Computed values

Formula & Space group & Functional & Volume [Å³ per atom] \\
\hline
Al2 Cr2 Ga11 Nb3 & Cmmm & PBE & 15.7 \\